Simulation summary

crystal; case; functional; remark; harmonic vibrational frequency [1/cm]; harmonic frequency with H replaced by D [1/cm]
hydroxylated (101) face of α-cristobalite SiO2 with 4.9 OH nm⁻² present as single silanols; "band of the Si-O stretch of O bonded to Mo and Si (mixed with the symmetric Mo-O stretch of O bonded to Mo; Mo-O stretch of O bonded to Mo and Si; one mode per cell) at the reacting site after the step O-SiMe3* + MoO2Cl2 → O-MoO2Cl* + SiMe3Cl (earlier: SiMe3(NMe2) binds at O-H and loses NMe2 as HNMe2), 1.6 nm² supercell"; r2SCAN+rVV10; "such values missed their lab check in r2SCAN+rVV10; the product may have lower forms"; 1058; 1057